Hf₂TiSiO₈ in Cmm2; HSE03; theoretical band gap 3.4 eV
Mg2BeCd3Te6 in P3m1, -1.5% biaxial strain in the (0001) plane, other dimensions held; mBJ; directionally averaged hole effective mass (harmonic mean) 0.432 m₀